ScHfZn2 intermetallic (space group P4/mmm, #123), (110) face, t_film = 6.9 Å by DFT (PBEsol) -> electron work function 4.01 eV
Mg2Pd intermetallic (space group I4/mcm, #140), (100) face, t_film = 12.6 Å by HSE06 hybrid DFT (remark: doubtful) -> DOS near EF (about ±0.2 eV) 0.398 states/eV per atom
YPd2Au8 intermetallic (space group C2/m, #12), (100) face, t_film = 14.4 Å by r2SCAN meta-GGA -> electron work function 4.71 eV
CuLaOTe (space group P4/nmm, #129), substitutional As on the Te site (As_Te), sublattice concentration 1/8 by r2SCAN+rVV10 (remark: doubtful: it includes the strain energy of another functional's geometry) -> ΔE_sub 0.51 eV
MnP-type SV (010) surface, t_film = 4.7 Å by DFT (PBEsol) -> specific surface energy 1.25 J/m²
Cl5Fr2MoO (space group I4mm, #107), neutral native Cl interstitial (Cl_i), 36-atom supercell by HSE06 hybrid DFT (remark: doubtful) -> total spin moment per cell 5 Bohr magnetons
molybdenum vanadium rhenium telluride Mo2VReTe8 (space group Pmm2, #25), substitutional Br on the Te site (Br_Te) (next to 2 Mo and 1 Re), dopant: Br, 6.25% by rVV10 -> DOS near EF (about ±0.4 eV) 0.505 states/eV per atom, spin polarization near the Fermi level -10.87 %, total spin moment per cell 1.338 Bohr magnetons, largest local spin magnetic moment μ_spin 0.766 Bohr magnetons
Pt5Ge2 (space group C2/c) by PET-MAD-S 1.6 (machine-learned potential) (remark: doubtful) -> minimum optical phonon frequency ω_min at the Γ point (imaginary modes negative) 41.57 cm^-1